Crystal & Space group & Case & Functional & Remark & Result \\
\hline
MgCd$_{4}$Se$_{5}$ & I$\bar{4}$, no. 82 & In incorporated on the Cd sublattice & DFT-HSE06 & - & donor level (+/0) above E$_{v}$ 1.92 eV; donor level (+/0) below E$_{c}$ 0.02 eV \\
SbSe2 & C2/m & F on Se's site, site 4i at 0.35 0 0.4 & DFT-HSE06 & further charges may be stable & transition level (+/−) above E$_{v}$ 1.18 eV; transition level (+/−) below E$_{c}$ 0.04 eV \\
YMgInS$_{4}$ & Imma, no. 74 & H in an interstitial position, under the most favorable growth conditions for the defect & r2SCAN with HSE06 band edges & - & energy of defect formation with the Fermi level at the gap centre 0.44 eV \\
Ca$_{5}$MgZn$_{2}$ & I4/mcm, no. 140 & (001)-oriented surface, outermost layer half a plane of Mg, subsurface 2 Ca & DFT-r2SCAN & - & work function 3.05 eV \\
ilmenite-type MgGeO3 & R-3 & neutral O vacancy, O-rich & DFT-r2SCAN & - & formation energy 5.41 eV \\
Re2N & P63/mmc & (10-10) surface, ending in Re2N over Re2N & DFT-r2SCAN & - & average surface stress (f$_{xx}$ + f$_{yy}$)/2 (positive in tension) 3.5 N/m \\
rock-salt cadmium sulfide & Fm$\bar{3}$m, no. 225 & Cl incorporated on the S sublattice, under the most favorable growth conditions for the defect & r2SCAN with HSE06 band edges & Its formation energy is below zero at every Fermi level, so either the crystal takes up this defect in bulk, or a competing phase that would limit it isn't listed & energy of defect formation with the Fermi level at the gap centre -0.73 eV \\
YCuTe$_{2}$ & P3m1, no. 156 & interstitial Cu & DFT-HSE06 & - & donor level (+/0) above E$_{v}$ 1.10 eV; donor level (+/0) below E$_{c}$ 0.03 eV \\
zinc-blende aluminum nitride & - & N vacancy & DFT-HSE06 & - & triple donor level (3+/2+) above E$_{v}$ 0.63 eV; triple donor level (3+/2+) below E$_{c}$ 3.93 eV; double donor level (2+/+) above E$_{v}$ 0.99 eV; double donor level (2+/+) below E$_{c}$ 3.57 eV; donor level (+/0) above E$_{v}$ 4.14 eV; donor level (+/0) below E$_{c}$ 0.41 eV \\
SrFe$_{3}$(PO$_{4}$)$_{3}$ & Imma, no. 74 & (011)-oriented surface, outermost layer Sr, subsurface 2 O, half a plane of Fe, O and 2 P & r2SCAN+U & - & average surface stress (f$_{xx}$ + f$_{yy}$)/2 (positive in tension) -0.5 N/m \\
Fe3Al & Fm-3m & neutral Al vacancy, Al-rich & DFT-r2SCAN & - & formation energy 0.92 eV \\
Zn$_{2}$SnGeP$_{4}$ & I$\bar{4}$, no. 82 & (001)-oriented surface, outermost layer half a plane of P, subsurface ZnSn, from the bulk band edges & DFT-r2SCAN & - & valence band maximum below the vacuum level 5.41 eV \\
scheelite-type CaZnF$_{4}$ & - & - & DFT-r2SCAN & - & distance to the convex hull 13 meV/atom; cohesive energy 4.58 eV atom⁻¹; theoretical density 3.97 g/cm³ \\
indium titanate (In$_{2}$TiO$_{5}$) & Pnma, no. 62 & Ni incorporated on the In sublattice, Wyckoff position 4c at (0.17, 0.25, 0.74), growth conditions giving the defect its lowest formation energy & r2SCAN with HSE06 band edges & - & defect formation energy of the +1 charge state for E$_{F}$ at the valence band edge -0.08 eV; defect formation energy of the 0 charge state for E$_{F}$ at the valence band edge 1.33 eV; defect formation energy of the -1 charge state for E$_{F}$ at the valence band edge 3.08 eV; defect formation energy of the -2 charge state for E$_{F}$ at the valence band edge 7.58 eV \\
Ga$_{2}$TeSe$_{2}$ & I4$_{1}$md, no. 109 & N incorporated on the Te sublattice, under the most favorable growth conditions for the defect & r2SCAN+rVV10 with HSE06 band edges & - & defect formation energy of the +1 charge state for E$_{F}$ at the valence band edge 4.57 eV; defect formation energy of the 0 charge state for E$_{F}$ at the valence band edge 3.68 eV; defect formation energy of the -1 charge state for E$_{F}$ at the valence band edge 4.51 eV \\
Fe$_{2}$AuAl$_{3}$ & P4/mmm, no. 123 & (001)-oriented surface, outermost layer Al, subsurface Fe & DFT-r2SCAN & - & work function 3.28 eV \\
Cu$_{2}$Ga$_{2}$SeS$_{3}$ & C2, no. 5 & Mg incorporated on the Ga sublattice, under the most favorable growth conditions for the defect & r2SCAN with HSE06 band edges & - & defect formation energy of the 0 charge state for E$_{F}$ at the valence band edge 1.00 eV; defect formation energy of the -1 charge state for E$_{F}$ at the valence band edge 1.06 eV \\
cerium(IV) silicate (CeSiO$_{4}$) & I4$_{1}$/amd, no. 141 & interstitial O, under the most favorable growth conditions for the defect & r2SCAN with HSE06 band edges & - & defect formation energy of the +2 charge state for E$_{F}$ at the valence band edge 1.30 eV; defect formation energy of the +1 charge state for E$_{F}$ at the valence band edge 1.79 eV; defect formation energy of the 0 charge state for E$_{F}$ at the valence band edge 2.81 eV; defect formation energy of the -1 charge state for E$_{F}$ at the valence band edge 5.75 eV; defect formation energy of the -2 charge state for E$_{F}$ at the valence band edge 8.49 eV \\
Ba$_{3}$Bi$_{2}$TeO$_{9}$ & P$\bar{3}$c1, no. 165 & (10$\bar{1}$1)-oriented surface, outermost layer TeO$_{2}$, subsurface Ba and, on the other side, outermost layer Ba, subsurface 2 O & DFT-r2SCAN & - & mean surface energy γ 0.72 J/m²; mean surface stress (f$_{xx}$ + f$_{yy}$)/2 (tension positive) 0.7 N/m \\
BiScTe$_{3}$ & R3m, no. 160 & interstitial Te & r2SCAN+rVV10 with HSE06 band edges & further charges may be stable & PL band width W(300 K) for electron capture by the +1 state 0.25 eV \\
CdI2-type tin diselenide & - & Al incorporated on the Sn sublattice & DFT-HSE06 & - & transition level (+/−) above E$_{v}$ 0.49 eV; transition level (+/−) below E$_{c}$ 0.81 eV \\
AlScN (63.3% Al) & P6$_{3}$mc, no. 186 & randomly mixed alloy & DFT-HSE06 & - & calculated energy band gap 4.55 eV \\
Ag$_{2}$CrO$_{2}$ & P$\bar{3}$m1, no. 164 & (10$\bar{1}$0)-oriented surface, outermost layer AgO, subsurface Cr & DFT-r2SCAN & - & average surface stress (f$_{xx}$ + f$_{yy}$)/2 (positive in tension) 0.7 N/m \\
Cu2GeTeS2 & Imm2 & (110) surface, ending in half a plane of Te over Cu, from the bulk band edges & DFT-r2SCAN & - & CBM depth below vacuum 4.98 eV \\
cubic Y2O3 & Ia-3 & vacancy of O next to interstitial H & DFT-HSE06 & shallow levels aren't counted & q$_{max}$ (most positive stable charge) 3 e; most negative thermodynamically stable charge state -2 e \\
CaAl2Si2-type BaMg2As2 & P-3m1 & interstitial Mg & DD-RSH-CAM & further charges may be stable & double donor level (2+/+) above E$_{v}$ 1.73 eV; double donor level (2+/+) below E$_{c}$ 0.10 eV; donor level (+/0) above E$_{v}$ 1.80 eV; donor level (+/0) below E$_{c}$ 0.03 eV \\
orthorhombic yttrium fluoride & Pnma, no. 62 & Be$_{i}$ diffusion, q = +2 & DFT-r2SCAN & - & migration barrier along [0 1 0] 0.83 eV; 3D migration energy E$_{m}$ (upper bound) 1.34 eV \\
rhombohedral perovskite lanthanum aluminate & - & Al vacancy neighboring the O vacancy & PBE0 & the host may rearrange around v_Al–v_O(+1); the host may rearrange around v_Al(-1) & pairing energy (positive = bound) for V$_{Al}^{-}$ + V$_{O}^{2+}$ -> (V$_{Al}$–V$_{O}$)$^{+}$ 1.86 eV \\
BaIn$_{2}$Se$_{4}$ & Fddd, no. 70 & Fe incorporated on the In sublattice, Wyck. 32h, x/a = 0.09, y/b = 0.3, z/c = 0.25 & DFT-HSE06 & - & acceptor level (0/−) above E$_{v}$ 1.49 eV; acceptor level (0/−) below E$_{c}$ 1.19 eV \\
defect-spinel aluminum sulfide & - & Cl incorporated on the S sublattice, Wyck. 16h, x/a = 0, y/b = 0.01, z/c = 0.08 & DFT-HSE06 & - & donor level (+/0) above E$_{v}$ 2.54 eV; donor level (+/0) below E$_{c}$ 0.05 eV \\
CsErZnSe$_{3}$ & Cmcm, no. 63 & H in an interstitial position, under the most favorable growth conditions for the defect & r2SCAN+rVV10 with HSE06 band edges & - & defect formation energy of the +1 charge state for E$_{F}$ at the valence band edge 0.58 eV; defect formation energy of the 0 charge state for E$_{F}$ at the valence band edge 2.69 eV; defect formation energy of the -1 charge state for E$_{F}$ at the valence band edge 3.94 eV \\
potassium phosphide (K$_{3}$P) & P6$_{3}$/mmc, no. 194 & (0001)-oriented surface, outermost layer K, subsurface KP, from the bulk band edges & DFT-HSE06 & - & CBM depth below vacuum 1.40 eV \\